monoclinic HfO2 (space group P21/c), vacancy of O next to a vacancy of O, charge -1, spin 1/2, on the O site with 4 Hf at a mean 2.20 Å and the O site with 4 Hf at a mean 2.20 Å, about Ci symmetry, nucleus: O with 3 Hf at 2.04 to 2.13 Å, 3.69 Å from the atom with the most spin, mean of 2 alike by HSE => isotropic ¹⁷O hyperfine coupling a -3.31 MHz, axial ¹⁷O hyperfine coupling b (A∥ = a + 2b) -0.54 MHz, quadrupole coupling eQVzz/h of ¹⁷O -0.65 MHz, field-gradient asymmetry η 0.48, net spin on the atom (in its Voronoi cell) 0.016 electrons, net p spin on the atom (in its PAW sphere) 0.002 electrons